Simulation summary

With PET-MAD-S 1.6 (machine-learned potential), we obtain for SiGe (space group Pmma) (+2.4% biaxial strain in the (100) plane) a lowest Γ-point phonon frequency excluding acoustic modes (imaginary reported as negative) of 115.5 1/cm.
Calculations on S (space group Pm-3m) (at 4.5 GPa) with LAK yield a calculated energy gap of 0.00 eV. Experimentally, S (native sulfur, Fddd) at ambient pressure has a band gap of 2.6 eV (approximate).
With r2SCAN, we obtain for In2GaAlO6 (space group P-6m2) (remark: without LO-TO splitting) an ω_max(Γ) of 739 1/cm.
With PBEsol, we obtain for Fe2CoNi (space group Pmmm) (+1% (100) biaxial strain) a d_max from Ni to its first coordination shell of 2.522 Å and an ε_⊥ (normal to the (100) plane) of -0.701 %.
Calculations on SnSi2O6 (space group C2) with PBE yield a density of 3.358 g/cm3, an avg. NN distance r_NN of 1.669 Å, a lattice constant a of 9.362 Å, a b-axis length of 4.964 Å, a length of lattice vector c of 5.766 Å and a conventional-cell β of 90.75 degrees.
Calculations on InGaS2 (space group P-6m2) with PBE+D3(BJ) (remark: doubtful) yield a static ε_r of 9.6.
With PBE, we obtain for AgInPCl (space group P3m1) (+1.5% (10-10) biaxial strain) a length of lattice vector c of 7.191 Å, a density of 4.335 g/cm3, an avg. NN distance r_NN of 2.506 Å, a shortest bond length from Cl to its first coordination sphere of 2.661 Å, a d_max from Cl to its first coordination shell of 2.821 Å and an ε_⊥ (normal to the (10-10) plane) of -1.195 %.
With r2SCAN, we obtain for a two-dimensional (2D) nanosheet of WSSe (+1% uniaxial strain along the shortest lattice vector) a lattice constant a of 3.281 Å, a b-axis length of 5.601 Å, an avg. NN distance r_NN of 2.446 Å, a vertical height h between the lowest and highest atoms of 3.421 Å, a shortest bond length from S to its first coordination sphere of 2.400 Å and a d_max from S to its first coordination shell of 2.414 Å.
With PBE, we obtain for cubic SrSnO3 (space group Pm-3m) (+2% uniaxial strain along [001]) (remark: without LO-TO splitting) an ω_max(Γ) of 664 1/cm.
Calculations on a two-dimensional (2D) nanosheet of zirconium(IV) selenide (ZrSe2) (+2.4% uniaxial strain along the shortest lattice vector) with PBEsol yield a strain energy per atom of 4.401 meV/atom and a uniaxial stress (tension positive) of 1.463 N/m.
Calculations on Hf3Zr2O4N (space group R3m) with PBEsol yield an electronic density of states near the Fermi level (within about 0.2 eV) of 0.423 states/eV per atom.
Calculations on Pb3Sn2Se2Te3 (space group I4mm) with PBE (remark: without LO-TO splitting) yield an ω_max(Γ) of 139 1/cm.